compound & symmetry & case & method & remark & result \\
\hline
rutile (titanium dioxide) & - & Cr at the Ti position ($\mathrm{Cr_{Ti}}$), charge +1, spin 1/2, about C1 symmetry, nucleus: O with 1 Cr at 1.91 Å and 2 Ti at 1.96 to 1.99 Å, 1.91 Å from the atom with the most spin & r²SCAN on HSE06 geometries & in a test radical the isotropic part was over 25% off the all-electron value & isotropic ¹⁷O hyperfine constant A$_{iso}$ 1.52 MHz; anisotropic part b of the ¹⁷O hyperfine interaction (A∥ = a$_{iso}$ + 2b) -5.10 MHz \\
monoclinic hafnia & P2$_{1}$/c & Sc at the Hf position neighboring Ta at the Hf position ($\mathrm{Sc_{Hf}}$–$\mathrm{Ta_{Hf}}$), charge +1, spin 1/2, about C1 symmetry, nucleus: O with 2 Hf at 2.03 to 2.11 Å and 1 Sc at 2.05 Å, 2.77 Å from the atom with the most spin & DD-PBE0 on HSE06 geometries & - & isotropic ¹⁷O hyperfine constant A$_{iso}$ -6.32 MHz; anisotropic part b of the ¹⁷O hyperfine interaction (A∥ = a$_{iso}$ + 2b) -6.81 MHz; electric quadrupole interaction constant eQV_zz/h of O-17 0.76 MHz; local spin population from Voronoi analysis 0.039 electrons \\
cubic yttria & Ia$\bar{3}$ & Ge at the Y position neighboring Zr at the Y position ($\mathrm{Ge_{Y}}$–$\mathrm{Zr_{Y}}$), charge +1, spin 1/2, on the Y site with 6 O at a mean 2.28 Å and the Y site with 6 O at a mean 2.28 Å, about C1 symmetry, nucleus: O with 1 Ge at 1.90 Å and 3 Y at 2.37 to 2.52 Å, 1.9 Å from the atom with the most spin & DD-PBE0 on HSE06 geometries & this charge is never the stable one & isotropic ¹⁷O hyperfine constant A$_{iso}$ -84.6 MHz; anisotropic part b of the ¹⁷O hyperfine interaction (A∥ = a$_{iso}$ + 2b) -19.9 MHz; electric quadrupole interaction constant eQV_zz/h of O-17 -4.76 MHz; local spin population from Voronoi analysis 0.124 electrons \\
ZrSiO4 & I41/amd & interstitial H, charge 0, spin 1/2, about C1 symmetry, nucleus: O with 1 Si at 1.61 Å and 2 Zr at 2.16 to 2.19 Å, 2.16 Å from the atom with the most spin & DD-PBE0 on HSE06 geometries & this charge is never the stable one & isotropic ¹⁷O hyperfine constant A$_{iso}$ 5.33 MHz; anisotropic part b of the ¹⁷O hyperfine interaction (A∥ = a$_{iso}$ + 2b) -2.34 MHz; local spin population from Voronoi analysis 0.043 electrons \\